Compound  Symmetry  Case  Functional  Remark  Energy of the overall reaction per atom removed [eV]
NiCl2 bulk phase  R-3m  etch reaction NiCl2(s) + CH3COOH(g) → NiCl(CH3COO)(g) + HCl(g)  RPBE//r2SCAN+rVV10  only r2SCAN+rVV10 has a lab check's verdict  1.28
HfF4 in the amorphous phase  -  reaction Hf* + 4 F* + 4 Hhfac(g) → Hf vacancy + Hf(hfac)4(g) + 4 HF(g) at a top Hf atom (originally bonded to 6 F), periodic surface cell, 1.39 nm² in area  RPBE//r2SCAN+rVV10  r2SCAN+rVV10 missed its lab check on which materials etch; one site of one small amorphous model  2.02
ZnO bulk phase  P63mc  etch reaction ZnO(s) + 2 HCl(g) + 2 N2H4(g) → ZnCl2(N2H4)2(g) + H2O(g)  rev-vdW-DF2//r2SCAN+rVV10  only r2SCAN+rVV10 has a lab check's verdict; the last uptake includes an O atom's return to its site  -1.97
amorphous HfO2 surface with an F coverage of 6.7 nm⁻²  -  reaction Hf* + 4 F* + 3 HCl(g) → Hf vacancy + HfFCl3(g) + 3 HF(g) at a top Hf atom (originally bonded to 5 F and 1 O), periodic surface cell, 1.19 nm² in area  ωB97M-V//r2SCAN+rVV10  r2SCAN+rVV10 missed its lab check on which materials etch; one patch of a glass that a learned potential made; the surface is metastable, as it has a lower form  5.05
Ga2O3 bulk phase  C2/m  etch reaction 1/2 Ga2O3(s) + 3 HCl(g) + 2 PMe3(g) → GaCl3(PMe3)2(g) + 1.5 H2O(g)  RPBE//r2SCAN+rVV10  only r2SCAN+rVV10 has a lab check's verdict  -2.33
fluorinated α-Al2O3(0001), with 10.2 F per nm²  -  reaction Al* + 3 F* + 3 Si(CH3)3(OCH3)(g) → Al vacancy + Al(OCH3)3(g) + 3 SiF(CH3)3(g) at a top Al atom (originally bonded to 3 F and 3 O), in a rebuilt form of the surface, 1.37 nm² cell  ωB97M-V//r2SCAN+rVV10  r2SCAN+rVV10 missed its lab check on which materials etch; the starting site has a lower form; the surface has many rebuilt forms, and lower ones may exist  4.53
(01-12) face of α-AlF3 after addition of one AlF3 formula unit  -  reaction Al* + 3 F* + HI(g) → AlF2I(g) + HF(g) at the added Al atom (originally bonded to 5 F), periodic surface cell, 1.92 nm² in area  RPBE//r2SCAN+rVV10  r2SCAN+rVV10 missed its lab check on which materials etch  2.09
β-ZrF4(100) with one added ZrF4 unit  -  reaction Zr* + 4 F* + H(Me2amd)(g) → ZrF3(Me2amd)(g) + HF(g) (Me2amd = N,N'-dimethylacetamidinate) at the added Zr atom (originally bonded to 6 F), 1.54 nm² cell  HSE06-D3(BJ)//r2SCAN+rVV10  r2SCAN+rVV10 missed its lab check on which materials etch  1.87
fluorinated rutile SnO2(110), with 9.3 F per nm²  -  reaction Sn* + 4 F* + 4 Al(CH3)3(g) → Sn vacancy + Sn(CH3)4(g) + 4 AlF(CH3)2(g) at a top Sn atom (originally bonded to 5 O and 1 F), 1.29 nm² cell  RPBE//r2SCAN+rVV10  r2SCAN+rVV10 missed its lab check on which materials etch; sensitive to the slab's thickness; the last uptake includes an O atom's return to its site  -2.41
bulk MgO  Fm-3m  etch reaction MgO(s) + 2 Hacac(g) → Mg(acac)2(g) + H2O(g)  ωB97M-V//r2SCAN+rVV10  only r2SCAN+rVV10 has a lab check's verdict  0.25
AlOF in the amorphous phase  -  reaction Al* + 3 F* + SiBr4(g) → Al vacancy + AlF2Br(g) + SiFBr3(g) at a top Al atom (originally bonded to 4 F and 2 O), with surface reconstruction, 1.39 nm² surface cell  r2SCAN+rVV10  this method missed its lab check on which materials etch; one site of one small amorphous model  5.25
MgF2(110)  -  reaction Mg* + 2 F* + TMEDA(g) → Mg vacancy + MgF2(TMEDA)(g) (TMEDA = tetramethylethylenediamine) at a top Mg atom (originally bonded to 5 F), 1.58 nm² cell  HSE06-D3(BJ)//r2SCAN+rVV10  not checked against measurements  3.73
InF3(01-12)  -  reaction In* + 3 F* + 3 Sn(acac)2(g) → In vacancy + In(acac)3(g) + 3 SnF(acac)(g) at a top In atom (originally bonded to 6 F), periodic surface cell, 1.17 nm² in area  r2SCAN+rVV10  this method missed its lab check on which materials etch  2.70
GaF3(01-12) (5-fold-coordinated site)  -  reaction Ga* + 3 F* + H(Me2amd)(g) → Ga vacancy + GaF2(Me2amd)(g) + HF(g) (Me2amd = N,N'-dimethylacetamidinate) at a top Ga atom (originally bonded to 5 F), periodic surface cell, 2.01 nm² in area  RPBE//r2SCAN+rVV10  r2SCAN+rVV10 missed its lab check on which materials etch  1.77
In2O3 bulk phase  Ia-3  etch reaction 1/2 In2O3(s) + 3 Htfac(g) → In(tfac)3(g) + 1.5 H2O(g) (tfac = trifluoroacetylacetonate)  ωB97M-V//r2SCAN+rVV10  only r2SCAN+rVV10 has a lab check's verdict  -0.17
ScF3(100) at its sixfold site  -  reaction Sc* + 3 F* + HCl(g) → Sc vacancy + ScF2Cl(g) + HF(g) at a top Sc atom (originally bonded to 6 F), 1.62 nm² cell  RPBE//r2SCAN+rVV10  r2SCAN+rVV10 missed its lab check on which materials etch; includes a rearrangement of the surface; the vacancy's form may be peculiar to r2SCAN+rVV10  4.33